crystal, symmetry, method, result
PbGaPuO5, "C2/c, monoclinic", r2SCAN, Pu magnetic moment 2.74 Bohr magnetons
Sr3Bi2V3O14, P-1, r2SCAN, stiffness matrix element C11 140 GPa; stiffness matrix element C12 25.2 GPa; stiffness matrix element C13 64.0 GPa; stiffness matrix element C22 81.5 GPa; stiffness matrix element C23 36.5 GPa; stiffness matrix element C33 133 GPa
Zr5Si3, "I4/mcm, tetragonal", r2SCAN, intraband plasma frequency 2.30 eV; root-mean-square Fermi velocity 2.23 ×10⁵ m/s; ρλ 22.5 ×10⁻¹⁶ Ω m²; minimum plasma frequency 2.06 eV; maximum plasma frequency 2.40 eV; resistivity × MFP along the best axis 21.4 ×10⁻¹⁶ Ω m²
Sc4MgRhCu2, "R-3m, rhombohedral", r2SCAN, absorptive part of the interband relative permittivity at 3 eV 9.3; absorptive part of the interband relative permittivity at 5 eV 8.6
strontium tetrafluoroborate (Sr(BF4)2), "C2/m, monoclinic", r2SCAN, electron DOS effective mass 0.65 m_0; effective density of states in the conduction band at room temperature 1.3e+19 per cm³; spacing of the two lowest CBs 1.11 eV; hole eff. mass 9.7 m_0; hole DOS effective mass 12 m_0; effective density of states at the valence band edge at room temperature 1.1e+21 per cm³
Ta4OTe9I4, "C2/c, monoclinic", r²SCAN+rVV10, hole effective mass mh* at 9° from the (001) normal 0.68 m_0; mh* (∥ b) 4.5 m_0; m* of holes at 9° from the a-axis 6.8 m_0
Sn4Se3S, Pm, r²SCAN+rVV10, calculated logarithmic volume derivative of the minimum direct bandgap 4.60 eV; K 29.3 GPa
Cr2CoIr, "P4/mmm, tetragonal", r2SCAN, DOS(EF) 0.98 per eV per atom
Pa6CCl15, "I4mm, tetragonal", r²SCAN+rVV10, VB1–VB2 splitting in the spin channel of the VBM 0.00 eV; energy distance to the opposite-spin VBM 0.11 eV
Fe4NiPd2Pt2, C2/m, r2SCAN, average Fe Bader charge 0.61 e; average Ni Bader charge 0.03 e; average Pd Bader charge -0.39 e; average Pt Bader charge -0.83 e
Rb2P3, "Fddd, orthorhombic", r²SCAN+rVV10, electron m* (∥ a) 0.46 m_0; effective electron mass in the b direction 1.9 m_0; effective electron mass in the c direction 3.0 m_0
ZnPt(CN)6, "Fm-3m, cubic", r2SCAN, N 2p orbital occupancy per atom 3.6; VBM-referenced center of mass of the occupied N 2p partial DOS -1.88 eV
K2Ag2SiS4, "Fddd, orthorhombic", r2SCAN, minimum silicon–sulfur bond distance d_min 2.15 Å; minimum silver–sulfur bond distance d_min 2.41 Å; minimum potassium–sulfur bond distance d_min 3.22 Å
KGd2CuSe4, "Cmcm, orthorhombic", r²SCAN+rVV10, average K Bader charge 0.81 e; average Gd Bader charge 1.84 e; average Cu Bader charge 0.33 e; average Se Bader charge -1.21 e
BaSrSi4, "Pnma, orthorhombic", r2SCAN, V/N 28.2 Å3/atom
Ag2GaSn, "P21/m, monoclinic", r2SCAN, reflectivity for light of wavelength 450 nm 71 %; reflectivity for light of wavelength 550 nm 74 %; reflectivity for light of wavelength 633 nm 76 %; reflectivity for light of wavelength 650 nm 76 %
SrCa4Te5, "I4/mmm, tetragonal", r²SCAN+rVV10, Te 5s orbital occupancy per atom 1.8; VBM-referenced center of mass of the occupied Te 5s partial DOS -10.01 eV; Te 5p orbital occupancy per atom 5.4; VBM-referenced center of mass of the occupied Te 5p partial DOS -1.58 eV
Sr2PdCu3Ge4, "P-4m2, tetragonal", r2SCAN, modulus of elasticity in shear 36.0 GPa; Young's modulus E 94.2 GPa; negative ratio of transverse to axial strain 0.31; D_calc 6.75 g/cc; K 81.4 GPa; universal anisotropy 0.23
NbCrCo, "Imma, orthorhombic", r2SCAN, mean Nb Bader volume 14.6 Å^3; mean Cr Bader volume 12.0 Å^3; mean Co Bader volume 13.6 Å^3
Ta4W3Mo, Pmmm, r2SCAN, minimum tantalum–molybdenum bond distance d_min 2.78 Å; minimum tantalum–tungsten bond distance d_min 2.79 Å
K6Te2Se, "Immm, orthorhombic", r²SCAN+rVV10, calculated direct gap Eg^dir 2.46 eV; calculated Eg (with SOC) 2.28 eV
YPtP, "P63/mmc, hexagonal", r2SCAN, DOS(EF) 0.42 per eV per atom
CsNaSe, "P4/nmm, tetragonal", r²SCAN+rVV10 shifted to the HSE06 gap, long-wavelength refractive index 1.98; ε∞ 3.94; 589 nm refractive index 2.08; Δn (long-wavelength limit) 0.015; birefringence (λ = 589 nm) 0.015; Abbe number 13
Mn3Ni2RhAs3, "Amm2, orthorhombic", r2SCAN, Mn 3d orbital occupancy per atom 5.5; occupied Mn 3d band centre relative to EF -3.39 eV; Ni 3d orbital occupancy per atom 8.9; occupied Ni 3d band centre relative to EF -2.27 eV; Rh 4d orbital occupancy per atom 8.4; occupied Rh 4d band centre relative to EF -3.18 eV
MgHfZr2, "P4/mmm, tetragonal", r2SCAN, bare Drude plasma energy 3.96 eV; lowest of the three principal unscreened plasma energies 3.46 eV; ħω of the lowest plasmon 15.46 eV; Q_LSP (−ε′/ε″) at 633 nm 0.23; opaque-surface solar absorptance α_sol 38 %; T_vis of a 10 nm film 22 %
Cu5(SeO3)4Cl2, P21/c, r²SCAN+U, distance to the convex hull 0.0 meV per atom; D_calc 4.32 g/cc
Au7Ga5, "P-1, triclinic", r2SCAN, bare Drude plasma energy 5.57 eV; lowest of the three principal unscreened plasma energies 5.20 eV; ħω of the lowest plasmon 12.09 eV; Q_LSP (−ε′/ε″) at 633 nm 0.77; opaque-surface solar absorptance α_sol 26 %; T_vis of a 10 nm film 19 %
Sr2VN3, Cmce, r2SCAN, electron m* (∥ a) 0.36 m_0; effective electron mass in the c direction 1.4 m_0; effective electron mass in the b direction 3.6 m_0
Y3IrB7, "Cmcm, orthorhombic", r2SCAN, average Y Bader charge 1.62 e; average Ir Bader charge -0.42 e; average B Bader charge -0.63 e
LaAuTe, "P4/nmm, tetragonal", r²SCAN+rVV10, average La Bader charge 1.72 e; average Au Bader charge -0.63 e; average Te Bader charge -1.08 e
Y2CuZn5, "Cmcm, orthorhombic", r2SCAN, real part of the dielectric function at 633 nm -12; imaginary part of the relative permittivity at 633 nm 12
La5O4(TeO3)2Cl3, C2/m, r2SCAN, La 5d orbital occupancy per atom 1.1; VBM-referenced center of mass of the occupied La 5d partial DOS -1.96 eV; La 4f orbital occupancy per atom 0.2; VBM-referenced center of mass of the occupied La 4f partial DOS -1.05 eV; Te 5s orbital occupancy per atom 1.3; VBM-referenced center of mass of the occupied Te 5s partial DOS -8.08 eV